DFT results

formula & symmetry & theory & result \\
\hline
triclinic V$_{4}$O$_{7}$F$_{5}$ & P1, No. 1 & r2SCAN+U & occupation n_3d per V atom 2.8; band center ε_3d − E$_{VBM}$ of occupied V states -4.34 eV; occupation n_2p per O atom 4.6; band center ε_2p − E$_{VBM}$ of occupied O states -3.38 eV; occupation n_2p per F atom 5.6; band center ε_2p − E$_{VBM}$ of occupied F states -5.07 eV \\
La2Zr3Zn2 & R3m & r2SCAN meta-GGA & occupation n_3d per Zn atom 9.9; occupied Zn 3d band center relative to the Fermi level -7.18 eV \\